Computed values

regular Ga-O bond near the a-Al2O3/a-In3GaZn2O8 interface (0.4 Å into the amorphous Al2O3 from interface 1, total charge 0, reaction: Ga-O + NH3 → Ga-NH2 + H-O) was studied in RPBE (remark: one path at one site in one model; a doubtful saddle; no saddle lies above both ends; not checked against measurements), where its forward reaction barrier equals 1.54 eV.